Computed values

| Formula | Space group | Method | Volume [Å³/atom] |
|---|---|---|---|
| NdScTe₆ | Pm | r²SCAN+rVV10 | 32 |